First-principles data

r2SCAN+U gives Ba$_{2}$LuO$_{6}$W in R-3m an electron effective mass m* of 0.94 m0.

HSE06 predicts that zinc-blende GaN in F-43m has a computed energy gap of 3.00 eV. As measured, it has a band gap of 3.3 eV (zincblende, 0 K).

r²SCAN predicts that CInY$_{2}$ in P6$_{3}$/mmc has a bare intraband plasma frequency ħω_p of 3.43 eV, a smallest principal Drude plasma energy ħω_p of 0.72 eV, a lowest-energy plasmon of 12.36 eV, a solar absorptance of an opaque sample of 50 %, a luminous transmittance of a 10 nm thick film of 42 % and a width of the hyperbolic region of 0.30 eV.

r²SCAN gives Co$_{2}$In$_{3}$La$_{9}$ in P-3m1 a real part of the relative permittivity at 633 nm of -0.94 and an ε″(633 nm) of 20.

r2SCAN+rVV10 gives AsBiCa$_{4}$I$_{2}$ in P2/m a volume per atom of 32.8 A^3/atom.

r2SCAN shifted to the HSE06 gap predicts that Cs$_{2}$IrK$_{2}$O$_{4}$ in C2/m has a refractive index n (λ → ∞) of 1.91, an ε$_{∞}$ of 3.63, a RI at 589 nm of 2.00, an optical anisotropy Δn in the long-wavelength limit of 0.226, a birefringence value (Δn) at λ = 589 nm of 0.273 and an optical absorption edge at 1 μm⁻¹ (direct transitions only) of 2.40 eV.

r²SCAN gives the Mössbauer hyperfine parameters of 119Sn in RuSnU in P-62m an isomer shift at Sn nuclei (CaSnO$_{3}$ or SnO$_{2}$ standard) of 1.69 mm/s.

r2SCAN+rVV10 predicts that (C$_{8}$H$_{14}$N$_{2}$)Br$_{2}$ in P-1 has an electron effective mass in a direction tilted 2 degrees from the a axis of 1.0 m0, an electron effective mass perpendicular to the ab plane of 9.5 m0 and an electron effective mass at 8° from the b axis of 37 m0.

r²SCAN predicts that NpO$_{12}$Yb$_{6}$ in R-3 has a computed lowest direct bandgap of 0.70 eV and a computed electronic band gap E$_{g}$ with SOC included of 0.53 eV.

r2SCAN+rVV10 gives I$_{6}$InK$_{3}$Tl$_{2}$ in C2/m a mean atoms-in-molecules (AIM) charge on K of 0.82 e, a mean atoms-in-molecules (AIM) charge on Tl of 0.60 e, a mean atoms-in-molecules (AIM) charge on In of 0.64 e and a mean atoms-in-molecules (AIM) charge on I of -0.72 e.

r²SCAN gives CuNiTe in F-43m a mean atoms-in-molecules (AIM) charge on Cu of 0.22 e, a mean atoms-in-molecules (AIM) charge on Ni of -0.10 e and a mean atoms-in-molecules (AIM) charge on Te of -0.12 e.

r²SCAN predicts that Rb3La(PO4)2 in P-3m1 has an occupation n_4p per Rb atom of 6.0, a Rb 4p-band center vs. VBM (occupied states) of -9.12 eV, an occupation n_5d per La atom of 1.2, a La 5d-band center vs. VBM (occupied states) of -3.57 eV, an occupation n_4f per La atom of 0.2 and a La 4f-band center vs. VBM (occupied states) of -2.31 eV.

r2SCAN+U+rVV10 gives Cl$_{6}$MnPb$_{2}$ in P4$_{2}$/mnm an in-plane (ab) hole effective mass of 3.0 m0 and a c-axis hole mass m$_{h}$,c of 2.8 m0.

r2SCAN + SOC gives Ba$_{2}$N$_{2}$Ru in I4/mmm a spin splitting of the valence band of 0.00 meV, a valence-band spin-splitting strength α$_{v}$ of 0.00 eV Å, a conduction-electron spin splitting of 0.00 meV and a spin-splitting strength α in the conduction band of 0.00 eV Å.

r2SCAN+rVV10 gives BiK$_{2}$PuSe$_{4}$ in P2/m a μ_0M_s of 0.24 T.

r2SCAN+U predicts that BaFeF4 in Cmc21 has a m*$_{DOS}$ (electrons) of 0.87 m0, an effective DOS N$_{c}$ (T = 300 K) of 2.1e+19 per cm³, an energy difference from the first conduction band to the next with the same spin of 0.15 eV, a hole DOS effective mass of 40 m0, an effective DOS N$_{v}$ (T = 300 K) of 6.2e+21 per cm³ and a ΔE to next VB (same spin) of 0.00 eV.